formula, space group, case, theory, remark, result
TiN, Fm-3m, "free-standing 0.85 nm thick (100) film, 4 atomic layers, 300 K, current along [001]", r²SCAN, not checked against measurements, "ballistic conductance per unit width 12.2 G₀/nm; G_ballistic/A 1.12 ×10¹⁵ S/m²; specific ballistic conductance (G/A) divided by its bulk value 0.993; bulk-normalized conductivity (CRTA, same τ as bulk) 0.858"
bixbyite In2O3, Ia-3, "pair made of a vacancy on the In sublattice and Mg incorporated on the In sublattice, charge -1, spin 1/2, on the In site with 6 O at a mean 2.18 Å and the In site with 6 O at a mean 2.19 Å, about C1 symmetry, nucleus: O with 1 O at 1.31 Å and 2 In at 2.42 to 2.49 Å, 1.31 Å from the atom with the most spin", DD-PBE0 on HSE06 geometries, -, isotropic part of the ¹⁷O hyperfine tensor -44.1 MHz; ¹⁷O axial hyperfine parameter b with A∥ = a + 2b -78.3 MHz; e²qQ/h for ¹⁷O -13.9 MHz; local spin population from Voronoi analysis 0.445 electrons